LDA run on Ag4I3Cl (Pm-3m, no. 221) finished: formation energy = -0.39 eV per atom
rigid-ion Morse (force field) run on Mg3ZnO4 (Pm-3m), +2% biaxial strain in the (001) plane finished: volume = 9.7 Å³ per atom
Tersoff (force field) run on α-quartz silicon(IV) oxide (P3_221, no. 154), +0.5% biaxial strain in the (0001) plane finished: energy relative to the unstrained cell = 0.217 meV/atom, mean in-plane stress, positive in tension = 0.515 GPa
PBEsol run on cubic barium metastannate (Pm-3m, no. 221) finished: lattice constant a = 4.128 Å, density = 7.178 g/cm³, mean distance to the nearest neighbour = 2.235 Å, shortest distance from Ba to its first shell of neighbours = 2.919 Å, longest distance from Ba to its first shell of neighbours = 2.919 Å [observed: a = 4.117 Å (cubic), density = 7.232 g/cm³ (perovskite type, X-ray cell volume)]
r²SCAN run on ferrite (elemental iron), +3% biaxial strain in the (001) plane finished: net magnetic moment = 2.62 μB per atom [observed: unstrained Fe (Im-3m): saturation moment per atom = 2.2 μB (bulk)]
Stillinger-Weber (force field) run on Zn4CdS5 (P3m1, no. 156), +2% biaxial strain in the (0001) plane finished: volume = 21.2 Å³ per atom
PBEsol run on HfZnCu2S4 (I-4, no. 82), +2% uniaxial strain along [110] finished: volume = 19.3 Å³ per atom
PBE run on ZnMgO2 (R3m, no. 160), +2.4% uniaxial strain along [11-20] finished: static dielectric constant = 8.0
r²SCAN run on Ge3SiO8 (C2, no. 5) finished: hole mass (harmonic mean over directions) = 2.932 m_e
PBE run on HfNbC2 (R-3m) finished: density = 10.35 g/cm³, mean distance to the nearest neighbour = 2.268 Å
CHGNet 0.3.0 (machine-learned potential) run on SiPb (I-4m2) (remark: doubtful: it relaxed to a cell whose proportions differ from the given one's by over 8%) finished: volume = 26.2 Å³ per atom
PBE run on potassium trifluoronickelate (P4/mmm, no. 123) finished: density = 3.811 g/cm³, mean distance to the nearest neighbour = 2.202 Å, lattice constant a = 4.078 Å, lattice constant c = 8.110 Å, mean distance from the Ni site to its 6 nearest neighbours = 2.035 Å [observed: KNiF3 (cubic perovskite, Pm-3m): density = 3.986 g/cm³ (298 K, X-ray density)]
HSE06@PBE run on HgCdMg3SSe4 (Pm, no. 6), +1.2% biaxial strain in the (001) plane finished: calculated band gap = 1.53 eV
PBE+D3 run on Sb2SSeTe (R3m, no. 160), +1.5% biaxial strain in the (0001) plane finished: volume = 28.5 Å³ per atom
PET-OMAD-S (machine-learned potential) run on Bi2GaAu (P4/mmm, no. 123) finished: shear modulus (Hill average) = 8.16 GPa, Young's modulus (Hill average) = 23.59 GPa, elastic constant C11 = 78.41 GPa, elastic constant C12 = 69.86 GPa, elastic constant C13 = 67.55 GPa, elastic constant C33 = 75.40 GPa
WC+SOC run on rock-salt molybdenum monocarbide finished: density of states within about 0.2 eV of the Fermi level = 0.641 states/eV per atom, mean Fermi velocity = 5.827 10⁵ m/s